First-principles data

At the DFT-PBEsol level, a sheet of cadmium diiodide (CdI2) (biaxial strain ε∥ = +3%) shows an energy relative to the unstrained cell of 8.947 meV/atom and a mean in-plane stress, positive in tension of 0.951 N/m.

According to PET-OMAD-S (machine-learned potential), anatase-type tin(IV) oxide (biaxial ε∥ = -1.5%, (100) plane) has an energy relative to the unstrained cell of 6.070 meV/atom and a mean in-plane stress, positive in tension of -4.880 GPa.

At the optB88-vdW level, pyrite-type CdS2 [Pa-3] (uniaxial strain ∥ [111]: +2%) shows an energy relative to the unstrained cell of 1.766 meV/atom and a uniaxial stress, positive in tension of 1.315 GPa.

At the DFT (LDA) level, FeMoPBi [P3m1] (under +3.38% shear between [0001] and [1-100]) (remark: doubtful) shows an energy relative to the unstrained cell of 5.508 meV/atom and a shear stress of 3.267 GPa.

At the PET-MAD-S 1.6 (machine-learned potential) level, Si2CN4 [Aea2] (-1.2% biaxial strain in the (001) plane) shows an energy relative to the unstrained cell of 4.404 meV/atom and a mean in-plane stress, positive in tension of -4.241 GPa.

At the DFT (r2SCAN) level, GeSiN2O [P21] (+1.5% biaxial strain in the (100) plane, other dimensions held) shows an energy relative to the unstrained cell of 4.914 meV/atom and a mean in-plane stress, positive in tension of 4.126 GPa.

According to DFT (r2SCAN), Ca3Pb [Pm-3m] (-0.8% uniaxial strain along [001]) has an energy relative to the unstrained cell of 0.382 meV/atom and a uniaxial stress, positive in tension of -0.479 GPa.

According to PET-MAD-S 1.6 (machine-learned potential), ZrTi7N4 [Amm2] (uniaxial strain ∥ [001]: -3%) has an energy relative to the unstrained cell of 13.71 meV/atom and a uniaxial stress, positive in tension of -11.81 GPa.

At the PBE+D3(BJ) level, tungsten(IV) sulfide (WS2) [P6_3/mmc] (biaxial ε∥ = +1.2%, (0001) plane) shows an energy relative to the unstrained cell of 4.359 meV/atom and a mean in-plane stress, positive in tension of 3.487 GPa.

According to PET-OMat-S (machine-learned potential), In4PAs2Sb [R3m] (biaxial ε∥ = -0.75%, (0001) plane) has an energy relative to the unstrained cell of 0.988 meV/atom and a mean in-plane stress, positive in tension of -0.698 GPa.

At the DFT-PBE level, InGaO3 [Cm] (+2.25% shear strain between [010] and [100]) shows an energy relative to the unstrained cell of 0.598 meV/atom and a shear stress of 0.699 GPa.

At the DFT-PBEsol level, MgY2NiAg [Cmmm] (biaxial ε∥ = +3%, (100) plane) shows an energy relative to the unstrained cell of 13.28 meV/atom and a mean in-plane stress, positive in tension of 3.054 GPa.